With HSE06 on r2SCAN geometries, we obtain for an O atom (bonded to 2 Ga and 1 Zn; 3.32 Å from the defect) at an O vacancy holding one H (charge -1; as H on metal; the missing O was bonded to 1 In and 2 Zn; nearest metals Zn at 1.9 Å, In at 2.2 Å, Zn at 2.4 Å, Ga at 3.0 Å and Zn at 3.5 Å) in amorphous InGaZnO4 (remark: such values missed their lab check; a learned potential made the glass; metals trap two of the electrons, and in HSE06 such forms are almost never as stable as charge +1) a NQCC C_Q for ¹⁷O of 6.21 MHz.